{"formula": "HZO (HfZrO₄)", "sg": "Pc", "case": "substitutional C impurity at the O site neighboring a substitutional Y impurity at the Zr site, polar orthorhombic phase, Hf and Zr in alternate (001) planes, charge +2, spin 1/2, on the O site with 2 Hf and 2 Zr at a mean 2.19 Å, about C1 symmetry, nucleus: O with 1 C at 1.39 Å, 2 Zr at 2.19 to 2.36 Å and 1 Hf at 2.27 Å, 1.39 Å from the atom with the most spin", "xc": "DFT-HSE06", "net p-electron spin within the atom's projector augmented-wave sphere [electrons]": 0.051}
{"formula": "monoclinic HfO2", "sg": "P21/c", "case": "Sc on Hf's site next to interstitial Cu, charge -1, spin 1/2, about C1 symmetry, nucleus: O with 1 Cu at 1.94 Å, 2 Hf at 2.09 to 2.13 Å and 1 Sc at 2.14 Å, 1.94 Å from the atom with the most spin", "xc": "DFT-HSE06", "remark": "this charge is never the stable one", "net p-electron spin within the atom's projector augmented-wave sphere [electrons]": 0.051}
{"formula": "alpha-aluminium oxide", "case": "substitutional Ca impurity at the Al site neighboring a substitutional Si impurity at the Al site, charge -1, spin 1/2, about C1 symmetry, nucleus: O with 3 Al at 1.79 to 1.93 Å, 2.29 Å from the atom with the most spin", "xc": "DFT-HSE06", "remark": "this charge is never the stable one", "net p-electron spin within the atom's projector augmented-wave sphere [electrons]": 0.070}
{"formula": "monoclinic zirconium oxide", "case": "substitutional S impurity at the O site, charge +1, spin 1/2, on the O site with 3 Zr at a mean 2.09 Å, about C1 symmetry, nucleus: O with 3 Zr at 2.08 to 2.16 Å, 2.6 Å from the atom with the most spin", "xc": "DFT-HSE06", "remark": "this charge is never the stable one", "net p-electron spin within the atom's projector augmented-wave sphere [electrons]": 0.020}